With harmonic transition-state theory on optB88-vdW//rev-vdW-DF2, we obtain for the reaction Mo(acac)* + O* → Mo* + CH3C(O)2CHC(CH3)O* on Mo(321) (acac: acetylacetonate) (remark: the same calculation in rev-vdW-DF2 missed its lab check on barriers; the barrier may be too low, as DFT didn't follow the whole path) a base-10 logarithm of the per-site forward rate constant in s⁻¹ at 200 °C and unit coverages of -15.8, a base-10 logarithm of the per-site forward rate constant in s⁻¹ at 300 °C and unit coverages of -10.7, a base-10 logarithm of the per-site forward rate constant in s⁻¹ at 400 °C and unit coverages of -7.2 and a log10 of the reverse rate constant in s⁻¹ at 300 °C, per site at unit coverages of 0.3.

With transition-state theory on r²SCAN+rVV10, we obtain for the reaction Hf(NMe2)4 → C8H23HfN4* + H* (by C-H scission; Hf(NMe2)4 = tetrakis(dimethylamido)hafnium) at a full inhibitor layer of diethyl sulfide (bound by Et2S → C2H5S* + C2H5*; 2.5 per nm²) on clean (0001) surface of ruthenium (1.57 nm² cell, gas at 10 Pa) (remark: not checked against measurements; the inhibitors move aside, over an unknown barrier; with estimated vibrations) an Arrhenius activation energy referenced to the adsorbed state at 250 °C of 0.90 eV, a log10 of the frequency factor for reaction of the adsorbed molecule in s⁻¹ at 250 °C of 8.6, a common logarithm of the forward reaction rate coefficient (per second, from the adsorbed state) at 250 °C of -0.1, a log10 of the backward rate constant (s⁻¹) at 250 °C of 6.6 and a log10 of the probability of reaction per gas-surface collision at 250 °C of -11.7.

With transition-state theory on rev-vdW-DF2//r²SCAN+rVV10, we obtain for tetrakis(dimethylamido)molybdenum adsorbed on a full inhibitor layer of acetic acid (bound by AcOH + NH2* → C2H3O2* + NH3; 4.3 per nm²) on amorphous Si3N4 with 4.3 NH2 and 4.3 NH per nm² (1.16 nm² cell, gas at 10 Pa) (remark: not checked against measurements; one patch of a glass that a learned potential made; the slab has a lower form; with estimated vibrations) a log10 θeq of the intact molecule at 250 °C, neglecting reactions of -9.8.

Calculations on gaseous Li(dmae) (name: (2-dimethylaminoethoxo)lithium) with binary-encounter-Bethe (BEB) theory on Hartree-Fock orbitals with an ωB97M-V threshold (remark: not checked against measurements) yield a total ionization cross section at an incident electron energy of 8 eV of 0.0601 Å², a total ionization cross section at an incident electron energy of 10 eV of 0.484 Å², a total ionization cross section at an incident electron energy of 12 eV of 1.14 Å², a total ionization cross section at an incident electron energy of 15 eV of 2.43 Å², a total ionization cross section at an incident electron energy of 20 eV of 5.64 Å² and a total ionization cross section at an incident electron energy of 30 eV of 10.7 Å².

Calculations on a tetragonal KNbO3(001) thin film (space group P4mm) with silver (001) top and bottom electrodes shorted together (17 cation planes thick, ending in NbO2, fcc Ag strained to fit the film, abrupt single-domain model, polarity named as it started) with HSE06 band edges on the r²SCAN+rVV10 line-up (remark: this method missed its lab check; the film lost most of its polarization as it relaxed; sensitive to the k-mesh; carriers spilled into the film in r2SCAN+rVV10, so barriers and fields reflect a pinned band edge, not the interface; rough, as the potential in the film isn't linear) yield a φBn at the interface where P points from the electrode into the film of -0.25 eV, an electron barrier height for polarization directed toward the interface of -0.20 eV, a p-type Schottky barrier with polarisation pointing away from the interface of 3.12 eV and a Schottky barrier for holes ΦBp (P toward the contact) of 3.07 eV.

Calculations on the gas-phase dissociation CH2NMe2 → MeN=CH2 + CH3 (parent molecule: dimethylaminomethyl radical) with r²SCAN-D4//ωB97X-D3(BJ) (remark: not checked against measurements) yield a 0 K bond dissociation energy of 0.85 eV.

With RPBE, we obtain for Al at the Σ3 (111)[1-10] symmetric tilt grain boundary in fcc Ir (one solute atom per 0.77 nm²) (remark: only its sign in r2SCAN was checked against measurements) a ΔW_sep per solute atom (Rice-Wang), solute at the most stable site of either fracture surface, negative for embrittlement of -0.16 eV.

Calculations on a H substitutional on N in Al7BN8 (#8) (an ordered alloy, on the 2a site with 1 B + 3 Al neighbours at a mean 1.83 Å) with G0W0 from r²SCAN + r²SCAN relaxation energies (remark: the carriers may be the host's own; a charge may not be stable; the host's gap may be too narrow; not converged with the cell's size; not checked against measurements) yield an E(0/−) - E_VBM of 5.09 eV.

With r²SCAN+rVV10, we obtain for the reaction O-H* + Si(OEt)4 → O-Si(OEt)3* + EtOH (first ligand exchange) on a-InGaZnO4 with 6.9 OH/nm² (1.16 nm² cell) (remark: this method missed its lab check on barriers; a more strongly bound state lies off this path; one patch of a glass that a learned potential made) an activation energy with respect to the adsorbed reactant of 0.67 eV.

Calculations on 2L-ZrSe2 (antiparallel, AbC AcB → AbC BaC sliding) (at +2% biaxial strain, sites lettered from the bottom, anions in capitals) with optB86b-vdW (remark: not checked against measurements) yield a lattice constant set equal to that of the correspondingly strained monolayer of 3.838 Å, a change in the potential step ΔV = V(vacuum above) − V(vacuum below) of -139.4 mV, a switchable 2D polarization (half the absolute change in out-of-plane dipole moment per unit area) of 0.617 pC/m, a 2D elastic tensor component C11 of one layer of 60.0 N/m and a 2D elastic tensor component C12 of one layer of 9.2 N/m.

With PBEsol on r²SCAN+rVV10 geometries, we obtain for Bi-substituted anatase TiO2 with 2 Bi on the Ti sublattice and 1 vacancy on the O sublattice per 16 f.u. (lowest arrangement found, stress-free, space group P-1, the ideal anatase cell's axes a ≤ b) (remark: not checked against measurements; the anatase cell is partly reconstructed) a mean Born effective charge Z*aa of Ti of 6.11 e, an average Ti Born charge Z* parallel to b of 6.15 e, a mean titanium Born dynamical charge along c of 5.46 e, a mean Born effective charge Z*aa of Bi of 3.95 e, an average Bi Born charge Z* parallel to b of 5.51 e and a mean bismuth Born dynamical charge along c of 5.02 e.

With r²SCAN on r²SCAN+rVV10 geometries, we obtain for an N atom (bonded to 2 C and Zr; one of 2 alike) of intact adsorbed Zr(NMe2)4 on pristine p(2×2)-reconstructed Si(100) with buckled dimers (coverage 0.85 per nm²) a ground-state q_Bader(N) of -1.26 e, a net Bader charge of the core-ionized nitrogen atom, core-hole charge included of -1.20 e and a change in adsorbate Bader electron population from the ground state to the core-hole state (overestimates electron transfer) of 0.34.

With DFT (PBEsol), we obtain for palladium solute at the Σ11[1-10](113) symmetrical tilt grain boundary in face-centered cubic copper (one solute atom per 0.85 nm²) (remark: the same calculation in r2SCAN missed its lab check) an E_seg at the most favorable segregation site, relative to a substitutional site in bulk Cu (negative if bound) of -0.12 eV.

Calculations on the gas-phase protolysis Si(CH3)3(N(CH3)2) + HI → SiI(CH3)2(N(CH3)2) + CH4 with r²SCAN-D4//ωB97X-D3(BJ) (remark: the same calculation in ωB97M-V missed its lab check on activation energies) yield an activation enthalpy ΔH‡ at 298 K for the singlet pathway from isolated reactants of 88.6 kJ/mol.

With ωB97M(2)//PBE0-D3(BJ), we obtain for the gas-phase reaction SbMe2(vinyl) → SbMe2 + vinyl (remark: not checked against measurements) a bond dissociation enthalpy at 298 K of 289.4 kJ/mol.

With ωB97M-V//ωB97X-D3(BJ), we obtain for gaseous Ti(SiMe3)Cl3 (name: trichloro(trimethylsilyl)titanium) an RMS radius of the orbital vacated by vertical ionization of 1.8 Å.

Calculations on La2O3 (P-3m1) (A-type structure, in tension along [10-10], other stresses relaxed) with DFT (r2SCAN) yield an elastic modulus E in the small-strain limit of 85 GPa.

Calculations on the reaction Co* + Cl* + Hacac(g) → Co(acac)* + HCl(g) at the added Co atom (originally bonded to 4 Cl) on CoCl2(10-14) with one added CoCl2 unit (1.49 nm² cell) with rev-vdW-DF2//r²SCAN+rVV10 (remark: not checked against measurements) yield a reaction energy of the ligand's uptake of -0.54 eV.

Calculations on H interstitial in 2:1:1 (In:Ga:Zn) amorphous In-Ga-Zn oxide (171-atom sample no. 7, Fermi level at the conduction band minimum, against ½H2) with HSE06 (relaxed in HSE06) (remark: a learned potential made the glass; not checked against measurements) yield an E_form (q = +1, most stable site) of -1.15 eV and a minimum E_form over sites (q = -1, non-hydride structures omitted at q = -1) of 0.60 eV.

With r²SCAN+rVV10, we obtain for the etch step (*O)3Si(OH) + HF(g) + HF(g) → (*O)2SiF(OH) + *OH + HF(g) (HF breaking the Si-O back bond, with a second HF as the proton's relay) on a-SiO2 (1.4 free OH nm⁻²) (at the Si that starts bonded to O at 1.62, O at 1.63, O at 1.65 and O at 1.66 Å, whose 1.66 Å bond breaks, 1.45 nm² cell) (remark: one patch of a glass that a learned potential made; one site of one small amorphous model; the surface is metastable, as it has a lower form) a Si-F distance at the transition state (a bond that the reaction forms) of 2.07 Å, a F-H distance at the transition state (a bond that the reaction forms) of 1.18 Å, a O-H distance at the transition state (a bond that the reaction forms) of 1.15 Å, a F-H distance at the transition state (a bond that the reaction breaks, shorter of two) of 1.10 Å, a F-H distance at the transition state (a bond that the reaction breaks, longer of two) of 1.20 Å and a silicon–oxygen separation in the transition state for the bond that breaks of 1.82 Å.

Calculations on the reaction Cl(g) + H* → HCl(g) (abstraction by a radical) at a surface Ge atom next to Ge on (2×1) phase of H-covered Si(001) (2.36 nm² cell) with rev-vdW-DF2//r²SCAN+rVV10 (remark: r2SCAN+rVV10 missed its lab check on barriers; no saddle was found) yield an overall activation energy, largest rise from any state to a later one, with desorption included of 0.22 eV.

Calculations on the reaction CH3NH* → CH3* + NH* on Rh(111) with rev-vdW-DF2 yield a length of the breaking C-N bond in the transition state of 1.92 Å, a modulus of the imaginary harmonic frequency of the transition structure on a rigid slab of 565 cm-1, a Q_ads^TS (Bader, net) of -0.32 e and an E_ZPE(TS) − E_ZPE(IS) of -0.11 eV.

With DFT (r2SCAN), we obtain for a Cu-site vacancy in cuprite Cu2O (charge -1, atom: O with 3 Cu at 1.81 to 1.82 Å, 1.6 Å from the defect) an O Bader charge q (ground state) of -1.04 e and a Bader charge difference Δq of O (defective minus pristine crystal) of 0.06 e.

With transition-state theory on ωB97M(2)//PBE0-D3(BJ), we obtain for the gas-phase reaction WMe6 + NH3 → WMe5(NH2) + CH4 (remark: not checked against measurements; the barrier from the reactants' complex may be much higher) a log10 of the rate per molecule in s⁻¹ at a co-reactant partial pressure of 100 Pa and 200 °C of -5.1, a log10 of the rate per molecule in s⁻¹ at a co-reactant partial pressure of 100 Pa and 300 °C of -3.9 and a log10 of the rate per molecule in s⁻¹ at a co-reactant partial pressure of 100 Pa and 400 °C of -3.0.

Calculations on Nb(CH3)3Cl2* + Si* → Nb(CH3)3Cl* + SiCl* on Si-terminated NbSi2(10-12) with rev-vdW-DF2 (remark: this method missed its lab check; the saddle has no imaginary mode on a rigid slab) yield a barrier height from the separately adsorbed reactants of 0.50 eV.

With r²SCAN + SOC + Boltzmann transport with a constant relaxation time, we obtain for orthorhombic Cu2GeSe3 (r2SCAN structure, axes a < c < b) (remark: the same calculation in r2SCAN missed its lab check on Hall coefficients for a constant mean free path; it has a gap, or nearly one, in some functional, so may be no metal; a component's sign depends on the scattering that is assumed; so anisotropic that a polycrystal's value can lie far from the mean) a low-field ordinary Hall constant at 295 K for a field applied along the a direction (positive if hole-like) of -128 ×10⁻¹⁰ m³/C, an ordinary Hall coefficient R0 at 295 K in a weak field parallel to b (negative for electron-like carriers) of -39.6 ×10⁻¹⁰ m³/C, an ordinary Hall coefficient R0 in the low-field limit (T = 295 K, H ∥ c, negative for electrons) of -148 ×10⁻¹⁰ m³/C and an ordinary Hall effect (OHE) coefficient averaged over orientations at 295 K (weak field, negative for electrons) of -105 ×10⁻¹⁰ m³/C.

Calculations on a free-standing (100) film of 6 cation layers cut from monoclinic (P21/c) Hf0.5Zr0.5O2 (Hf and Zr in alternate planes, with 1 NH3 taken up on each face per 27 Å² cell) with HSE06 on r²SCAN+rVV10 geometries (remark: not checked against measurements; sensitive to the arrangement of H; the k-mesh can miss a band edge) yield an average bulk-based EA of the two surfaces of 1.18 eV.

Calculations on iodine adatom on the (110) face of NiAl with both aluminum and nickel in the terminating layer with optB88-vdW//rev-vdW-DF2 (remark: the same calculation in rev-vdW-DF2 missed its lab check) yield an adsorption energy (negative values indicate binding) of -2.68 eV and a reaction energy of formation from gaseous HI and gaseous H2 of -1.60 eV.

Calculations on the band of the O-H stretch of hydrogen-bonded OH bonded to two Hf (the lower in wavenumber of 2 such; one mode per cell) on amorphous HfO2 with a surface OH density of 6.7 nm⁻² (1.2 nm² cell) with r²SCAN+rVV10 (remark: one small patch, and a learned potential made the glass) yield a d_avg of the bonds involved in the stretching mode of 1.026 Å, a Cartesian harmonic force constant k coupling the two atoms along their bond of 23.5 eV/Å² and a H···O hydrogen bond distance of 1.45 Å.

Calculations on the CHC adlayer on the N-terminated ε-TaN(10-11) surface (1.12 nm² cell) with r²SCAN+rVV10//rev-vdW-DF2 (remark: not checked against measurements; the surface itself rearranges; at best metastable in rev-vdW-DF2; lies above a mixture of thinner and denser layers in rev-vdW-DF2) yield a mean formation energy per adsorbate at 8.0 per nm², against CH4(g) and H2(g) of 3.57 eV.

With PBE0-D3(BJ)//ωB97X-D3(BJ), we obtain for the gas-phase ion-pair formation e⁻ + In(O)H → InO⁺ (as loosely held pieces) + H⁻ + e⁻ (remark: not checked against measurements) a thermochemical threshold Eth(0 K) of 10.61 eV.

With optB88-vdW//rev-vdW-DF2, we obtain for splitting of chemisorbed Ta(CH3)3Cl2 into adsorbed Ta(CH3)3Cl and a chlorine adatom on Al-terminated Al3Ta(110) (remark: the same calculation in rev-vdW-DF2 missed its lab check) a saddle-point energy with respect to the gaseous reactant of -0.43 eV.